| formula | symmetry | case | theory | result |
|---|---|---|---|---|
| ZnHfO3 | R-3 | - | DFT (PBEsol) | formation energy from the elements -2.69 eV atom⁻¹ |
| Ru4IrCoSi2 | P-4m2 | on the lattice of Fe4IrCoSi2 | DFT (r2SCAN) | nearest-neighbor distance averaged over all atoms 2.425 Å; average first-shell bond length around the Ru site 2.601 Å |